{"formula": "GeSnZr", "sg": "C2/m, monoclinic", "xc": "DFT-r2SCAN", "net magnetization [Bohr magnetons per atom]": 0.0}
{"formula": "In3Li3Sn5", "sg": "P-43m, cubic", "xc": "r2SCAN+rVV10", "ΔEf [eV/atom]": -0.2}
{"formula": "CoMn3P3", "sg": "C2/m, monoclinic", "xc": "r2SCAN+rVV10", "net magnetization [Bohr magnetons per atom]": 0.0}
{"formula": "vanadium pentoxide", "sg": "P4/n, tetragonal", "case": "element: Li", "xc": "DFT-r2SCAN", "average binding energy Eb of Li inserted into the lattice voids [eV]": 3.52, "average Li insertion potential vs. Li metal [V]": 3.52, "volumetric swelling on lithium uptake [%]": 8.0, "moles of Li atoms taken up per mole of host formula units": 0.5, "energy above competing phases after full Li insertion [meV/atom]": 20}